Calculated properties

Crystal & Symmetry & Case & Theory & Remark & Result \\
\hline
Ta4ReWMn2 & Pmm2 & - & TPSS & doubtful: it includes the strain energy of another functional's geometry & E_mix (ref. Ta2WMn and Ta2ReMn, both Pmma) -0.723 meV per atom \\
Sc2Ir & Fd-3m & - & PBEsol & - & E_f -0.74 eV per atom \\
HfPdNiAl & P-6m2 & - & PET-OMat-S (machine-learned potential) & - & K_0 151 GPa \\
TaNb2Ge6 & C222 & - & HSE06 & - & E_f -0.37 eV per atom \\
Sc9In3N2 & P-3m1 & Zn substituting for In (site 2 of 2), 1 in 6 & BEEF-vdW & - & substitutional energy 0.50 eV \\
(010) K2BC3N3 surface & Fdd2 & slab thickness = 13.3 Å & r²SCAN+rVV10 & - & surface energy σ 0.30 J/m2 \\
Ni6BSi2 & P31m & neutral missing nickel atom (13-fold site), 27-atom simulation cell & LDA & - & mean density of states in a window of roughly ±0.4 eV centred on E_F 0.479 states/eV per atom \\
Ta3W3SiGe2 & P-6 & - & PET-OMat-S (machine-learned potential) & - & arithmetic mean of the Voigt and Reuss shear moduli 106.3 GPa; Young's modulus (Voigt–Reuss–Hill average) 275.3 GPa; maximum phonon frequency at Γ (simulation cell) 388.3 cm-1; E_mix (ref. TaWSi and TaWGe, both P-62m) 16.04 meV per atom; polycrystalline Poisson's ratio ν (Hill average) 0.295; polycrystalline longitudinal elastic wave velocity v_l 5.007 km/s \\
Fe2PtNi2 & P4mm & - & LDA & doubtful: it includes the strain energy of another functional's geometry & E_f 0.00 eV per atom \\
(11-20) potassium lanthanum sulfide surface & R-3m & slab thickness = 6.4 Å & LDA & doubtful: it includes the strain energy of another functional's geometry & surface energy σ 0.87 J/m2 \\
NaH2I & P21/m & - & r²SCAN+rVV10 & - & calculated largest eigenvalue gap in the neighborhood of the Fermi level 5.243 eV; calculated E_gap (HOMO-LUMO) 5.243 eV \\
HfZr4Ti2N7 & R3m & - & PBEsol & - & mean density of states in a window of roughly ±0.4 eV centred on E_F 0.347 states/eV per atom \\
Fe6Ga & R-3m & (0001) surface, 17.1 Å film & r2SCAN & - & mean nearest-neighbour distance 2.441 angstrom; distance between the top and bottom atomic planes of the slab 16.53 angstrom; closest atom–atom distance 2.404 angstrom \\
silica & Ibam & cadmium incorporated on the silicon sublattice (site 2 of 2), with 8.33% cadmium & r2SCAN & - & lattice constant a 5.018 angstrom; lattice parameter b 10.71 angstrom; unit-cell parameter c 9.092 angstrom; ⟨d_NN⟩ (dopant site, 4-fold coordination) 2.094 angstrom; volume change per atom 5.048 % \\
(001) magnesium orthogermanate surface & Fddd & slab thickness = 8.1 Å & MACE-MPA-0+D3(BJ) (machine-learned potential) & - & surface energy σ 1.36 J/m2 \\
(100) Ti2Pd3 surface & Cmcm & slab thickness = 7.0 Å & vdW-DF2 & - & work function Φ 5.15 eV \\
(110) Y3Pd2Al surface & P4/mmm & slab thickness = 7.3 Å & AM05 & doubtful: it includes the strain energy of another functional's geometry & surface energy σ 1.25 J/m2 \\
(0001) 9R lithium surface & - & slab thickness = 7.4 Å & MEAM (force field) & - & surface energy σ 0.37 J/m2 \\
PdNi2B & Cmcm & (001) surface, 10.0 Å film & r2SCAN & - & mean nearest-neighbour distance 2.078 angstrom; distance between the top and bottom atomic planes of the slab 8.914 angstrom; closest atom–atom distance 1.993 angstrom \\
BaMgZn2Al2 & P-3m1 & neutral missing magnesium atom, 24-atom simulation cell & AM05 & - & mean density of states in a window of roughly ±0.4 eV centred on E_F 0.482 states/eV per atom \\
SrCu3Ge2 & P63/mmc & - & r2SCAN & - & lattice constant a 4.114 angstrom; unit-cell parameter c 14.51 angstrom \\
Y2GeCl2 & R-3m & - & rVV10 & - & atomic volume 26.5 Å3/atom \\
Mg4Bi2N & I4/mmm & (100) surface, 4.3 Å film & PBEsol & doubtful & work function Φ 4.24 eV \\
RbCO & Fmmm & - & PBEsol & - & atomic volume 18.1 Å3/atom \\